tetragonal Hg2SiS4 (space group I-42m) by r2SCAN+rVV10 -> volume 24.2 Å³ per atom
rhombohedral NaHf2(AsO4)3 (space group R-3c) by r2SCAN meta-GGA -> volume 15.4 Å³ per atom
tetragonal Rh4Zn3Ga (space group I4/mmm) by r2SCAN meta-GGA -> volume 13.3 Å³ per atom
tetragonal Ca2MgSnN (space group P4/mmm) by r2SCAN meta-GGA -> volume 21.1 Å³ per atom
monoclinic Ag2MnV2Se6 (space group C2/m) by r2SCAN meta-GGA -> volume 23.3 Å³ per atom
orthorhombic Ca6Rh2Pt (space group Immm) by r2SCAN meta-GGA -> volume 26.2 Å³ per atom
tetragonal VAuGa (space group P4/nmm) by r2SCAN meta-GGA -> volume 15.5 Å³ per atom
MgMn2(PO4)2 (space group P-1) by r2SCAN+U -> volume 12.1 Å³ per atom
orthorhombic BiFePaO6 (space group Cmm2) by r2SCAN+U -> volume 13.8 Å³ per atom
cubic Fe7GaN2 (space group Fm-3m) by r2SCAN meta-GGA -> volume 10.9 Å³ per atom
monoclinic C26H39Cl2N2O4Sc (space group C2) by r2SCAN+rVV10 -> volume 8.7 Å³ per atom
monoclinic HfMnZn11 (space group C2/m) by r2SCAN meta-GGA -> volume 14.6 Å³ per atom